When PbCuAsS₄ in #5 is calculated with BEEF-vdW (remark: doubtful: it includes the strain energy of another functional's geometry), the formation energy is -0.21 eV per atom.
When Ge₄SSeTe₂ in #65 is calculated with revTPSS, the formation energy is -0.11 eV per atom.
When Nb₄Ru₅Al in #123 is calculated with vdW-DF-cx (remark: doubtful: it includes the strain energy of another functional's geometry), the formation energy is -0.29 eV per atom.
When Ta₂CrAg in #123 is calculated with MACE-MPA-0 (machine-learned potential) (remark: doubtful: it relaxed to a cell whose proportions differ from the given one's by over 8%), the formation energy is 0.19 eV per atom.
We ran SevenNet-0 (machine-learned potential) on ScHfTaO₆ in #163 and found that its formation energy is -3.27 eV per atom.
We ran HSE on RuIn₃ in #136 and found that its formation energy is -0.29 eV per atom.
We ran GGA-PBEsol on TiNb₄C₄ in #87 and found that its formation energy is -0.72 eV per atom.
When Mo₂WPd₃AlGe₂ in #6 is calculated with r²SCAN+rVV10 (remark: doubtful: it includes the strain energy of another functional's geometry), the formation energy is -0.05 eV per atom.
We ran AM05 on Fe₆PtNi₂ in #164 (remark: doubtful: it includes the strain energy of another functional's geometry) and found that its formation energy is 0.08 eV per atom.
When UPdSb2 in P4/nmm is calculated with GGA-PBEsol (remark: not the ground state), the formation energy is -0.39 eV per atom.
We ran N12 on InCuS in #166 and found that its formation energy is 0.04 eV per atom.
We ran GGA-PBEsol on KZn₂BO₃F₂ in #155 and found that its formation energy is -2.18 eV per atom.
We ran GGA-PBEsol on Ni₂SnCuIn₂ in #187 and found that its formation energy is 0.37 eV per atom.
When mercury sulfide in #156 is calculated with PET-OMat-S (machine-learned potential), the formation energy is -0.12 eV per atom. In experiments on HgS (cinnabar (red), P3121), the formation enthalpy is -13.9 kcal/mol, or -0.3014 eV/atom.
When Lu₃TiSn₂N₂ in #156 is calculated with PET-OMat-S (machine-learned potential), the formation energy is -1.16 eV per atom.
We ran PET-OMat-S (machine-learned potential) on Pt₂Pb₃Se₃Te₂ in #166 and found that its formation energy is -0.21 eV per atom.
We ran PET-OMat-S (machine-learned potential) on Sc3MoN4 in P2/c and found that its formation energy is -1.61 eV per atom.
When PuTl3 in Pm-3m is calculated with PET-OMat-S (machine-learned potential), the formation energy is -0.06 eV per atom.
We ran SevenNet-l3i5 (machine-learned potential) on SnGeS₂ in #123 and found that its formation energy is -0.28 eV per atom.
When Mn₂TaNbO₈ in #3 is calculated with GGA-PBEsol, the formation energy is -2.35 eV per atom.
We ran GGA-PBEsol on AgSn₂Se₃ in #12 (C2/m-type ordering) and found that its formation energy is -0.34 eV per atom.
We ran GGA-PBEsol on Ir₂Co₈CuNi in #5 and found that its formation energy is 0.07 eV per atom.
We ran HSE on Y₂S₂Te in #139 (remark: doubtful: it includes the strain energy of another functional's geometry) and found that its formation energy is -1.81 eV per atom.
When Ga₄Al₂As₃Sb₃ in #156 is calculated with WC, the formation energy is -0.21 eV per atom.
When Ga₇AlTeSe₇ in #156 is calculated with PBEsol+D3(BJ) (remark: doubtful: it includes the strain energy of another functional's geometry), the formation energy is -0.47 eV per atom.
We ran r²SCAN on Zn₃InAlTe₆ in #146 and found that its formation energy is -0.53 eV per atom.
When LiAg₂PCl₆ in #146 is calculated with r²SCAN+D3(BJ), the formation energy is -0.92 eV per atom.
We ran HSE on LaMnSiN in #129 (remark: doubtful: it includes the strain energy of another functional's geometry) and found that its formation energy is -0.73 eV per atom.
When Pd₇AlGe₂ in #139 is calculated with r²SCAN+rVV10 (remark: doubtful: it includes the strain energy of another functional's geometry), the formation energy is -0.56 eV per atom.
When Lu₂NBi in #129 is calculated with r²SCAN, the formation energy is -1.45 eV per atom.
When LaSiBi₂ in #123 is calculated with HSE, the formation energy is -0.35 eV per atom.
We ran HSE on BaSn₅ in #191 and found that its formation energy is -0.28 eV per atom.